Formula	Symmetry	Method	Energy of formation [eV per atom]	expt.
strontium gallium hydride SrGaH5	P21	r2SCAN meta-GGA	-0.25	-
bismuth gallium oxide BiGaO3	R3c	DFT (PBEsol)	-1.57	-
lead hafnium titanium oxide Pb2HfTiO6	I4mm	r2SCAN meta-GGA	-2.64	-
Ba3SnN	P63/mmc	r2SCAN+rVV10	-0.78	-
LaCo2Al9 intermetallic	P6/mmm	r2SCAN meta-GGA	-0.42	-
Na2AuIn	F-43m	r2SCAN meta-GGA	-0.29	-
zinc beryllium selenide Zn2BeSe3	Imm2	HSE06 hybrid DFT	-0.88	-
uranium hafnium zirconium nitride UHfZr2N4	R3m	r2SCAN meta-GGA	-1.86	-
zirconium niobium nitride Zr3NbN4	R-3m	r2SCAN meta-GGA	-1.73	-
Sr3Mg3CuTl2 intermetallic	P-62m	r2SCAN meta-GGA	-0.24	-
Sb4Te2Se	R-3m	r2SCAN+rVV10	-0.13	-
barium diazenide (BaN2)	P42/mnm	r2SCAN+D3	-0.65	BaN2 (C2/c): formation enthalpy -41 kcal/mol (298 K)